Crystal	Symmetry	Functional	Remark	Result
cubic Zn3N2	-	RPBE//rev-vdW-DF2	not checked against measurements	harmonic enthalpy of formation at 298 K (from solid Zn and N2 gas at 1 bar) 0.237 eV/atom
ZrB12	#225	rev-vdW-DF2	not checked against measurements	harmonic enthalpy of formation at 298 K -0.235 eV/atom
Nb2P	Pmma	rev-vdW-DF2	not checked against measurements	harmonic enthalpy of formation at 298 K (from solid Nb and black phosphorus) -0.852 eV/atom
PtF5	#14	RPBE//rev-vdW-DF2	not checked against measurements; open d shells are described poorly without a U	harmonic enthalpy of formation at 298 K (from solid Pt and F2 gas at 1 bar) -1.070 eV/atom
RhBr3	C2/m	RPBE//rev-vdW-DF2	not checked against measurements; has imaginary modes	harmonic enthalpy of formation at 298 K (from solid Rh and Br2 gas at 1 bar) -0.381 eV/atom
MoH	P63/mmc	rev-vdW-DF2	not checked against measurements	harmonic enthalpy of formation at 298 K (from solid Mo and H2 gas at 1 bar) -0.008 eV/atom
sigma-phase Nb2Al	-	RPBE//rev-vdW-DF2	-	harmonic enthalpy of formation at 298 K -0.297 eV/atom
ZrZn	Pm-3m	rev-vdW-DF2	not checked against measurements	harmonic enthalpy of formation at 298 K -0.299 eV/atom
ZrBr3	#193	RPBE//rev-vdW-DF2	not checked against measurements; has imaginary modes; open d shells are described poorly without a U	harmonic enthalpy of formation at 298 K (from solid Zr and Br2 gas at 1 bar) -1.361 eV/atom
CoP	Pnma	r2SCAN+rVV10//rev-vdW-DF2	not checked against measurements	harmonic enthalpy of formation at 298 K (from solid Co and black phosphorus) -0.539 eV/atom
MoO2I2	#15	RPBE//rev-vdW-DF2	not checked against measurements; has imaginary modes; its phonons are doubtful	harmonic enthalpy of formation at 298 K (from solid Mo and O2 gas at 1 bar and I2 gas at 1 bar) -1.031 eV/atom
arsenopyrite-type RhP2	-	rev-vdW-DF2	not checked against measurements	harmonic enthalpy of formation at 298 K (from solid Rh and black phosphorus) -0.680 eV/atom
MoI3	P63/mcm	RPBE//rev-vdW-DF2	not checked against measurements; has imaginary modes; open d shells are described poorly without a U	harmonic enthalpy of formation at 298 K (from solid Mo and I2 gas at 1 bar) -0.212 eV/atom
Mo2C	#60	optB88-vdW//rev-vdW-DF2	not checked against measurements	harmonic enthalpy of formation at 298 K -0.167 eV/atom
PdAl	#198	RPBE//rev-vdW-DF2	counts from a falsely ferromagnetic state of an element	harmonic enthalpy of formation at 298 K -0.883 eV/atom
MoOF4	#14	r2SCAN+rVV10//rev-vdW-DF2	not checked against measurements; has imaginary modes	harmonic enthalpy of formation at 298 K (from solid Mo and O2 gas at 1 bar and F2 gas at 1 bar) -2.615 eV/atom
B1 ScN	-	rev-vdW-DF2	not checked against measurements	harmonic enthalpy of formation at 298 K (from solid Sc and N2 gas at 1 bar) -2.108 eV/atom
IrO2	#136	RPBE//rev-vdW-DF2	not checked against measurements	harmonic enthalpy of formation at 298 K (from solid Ir and O2 gas at 1 bar) -0.583 eV/atom
MoOCl4	P-1	rev-vdW-DF2	not checked against measurements; has imaginary modes	harmonic enthalpy of formation at 298 K (from solid Mo and O2 gas at 1 bar and Cl2 gas at 1 bar) -1.214 eV/atom
WOCl3	#136	r2SCAN+rVV10//rev-vdW-DF2	not checked against measurements; has imaginary modes	harmonic enthalpy of formation at 298 K (from solid W and O2 gas at 1 bar and Cl2 gas at 1 bar) -1.469 eV/atom
D019 Ti3Al	-	r2SCAN+rVV10//rev-vdW-DF2	-	harmonic enthalpy of formation at 298 K -0.310 eV/atom
Ni5P2	#185	optB88-vdW//rev-vdW-DF2	not checked against measurements; has imaginary modes	harmonic enthalpy of formation at 298 K (from solid Ni and black phosphorus) -0.401 eV/atom
rutile-type VF2	-	rev-vdW-DF2	not checked against measurements; has imaginary modes; open d shells are described poorly without a U	harmonic enthalpy of formation at 298 K (from solid V and F2 gas at 1 bar) -2.531 eV/atom
Ti6O	#163	optB88-vdW//rev-vdW-DF2	not checked against measurements	harmonic enthalpy of formation at 298 K (from solid Ti and O2 gas at 1 bar) -0.884 eV/atom